Simulation summary

We ran r2SCAN+rVV10 on NaCaAsO4 in Cmcm and found that its E_f is -2.32 eV per atom.
When Na3SrNb4O12 in R-3c is calculated with r²SCAN, the volume per atom is 12.3 Å3/atom.
When Ta3Au2C2 in R-3m is calculated with r²SCAN, the elongation of the equilibrium crystal habit is 1, the particle flatness (Wulff model) is 1.52, the Wulff area fraction of the main facet family is 36 %, the area-weighted mean surface energy from the Wulff construction is 1.57 J/m^2, the energy of formation for a particle 5 nanometres in size is -0.299 eV per atom and the sphericity of the equilibrium crystal shape is 0.87.
We ran r²SCAN on the (112) surface of Gd4Cu2O in I4/mmm and found that its surface formation energy is 1.01 J/m^2.
When the (191) surface of Co4Ni5Pt9 in Cmmm is calculated with r²SCAN (remark: on (191), O next to Co, H to Pt), the dissociative adsorption barrier of gas-phase H2O (r2SCAN) is 0.10 eV, the energy barrier for H2O dissociation from the molecularly adsorbed state (r²SCAN) is 0.65 eV and the H2O dissociation TS energy (r2SCAN) is 0.1 eV.
When an isolated Ag solute atom in Hf3VC4 in C2/m is calculated with r²SCAN, the C-site substitutional solution enthalpy of Ag is 3.25 eV, the enthalpy of solution of Ag substituting for C at the solubility limit is 3.25 eV and the misfit volume of substitutional silver on the carbon sublattice is 15.7 Å³.
We ran r²SCAN on Sr16PtTe15O64 in P2 and found that its E_f is -1.95 eV per atom.
When W2NiPt3 in Pmmn is calculated with r²SCAN, the mass density is 19.38 g/cc, the E_hull (compound itself excluded from the hull) is 27 meV atom⁻¹, the cohesive energy (E_coh) is 6.53 eV per atom and the DOS at EF is 0.54 per eV per atom.
When the (10-1) surface of Ca4V2O9 in P-1 is calculated with r2SCAN+U, the surface formation energy is 0.46 J/m^2.
When K4Mo14N21 in P-6 is calculated with r²SCAN, the incompressibility is 153 GPa.
When SrLaInSiO6 in R3 is calculated with r²SCAN, the mass density is 6.53 g/cc, the E_hull (compound itself excluded from the hull) is 146 meV atom⁻¹ and the cohesive energy (E_coh) is 5.91 eV per atom.
When the (0001) surface of Na6BiS2 in P-3m1 is calculated with r2SCAN+rVV10, the surface formation energy is 0.31 J/m^2.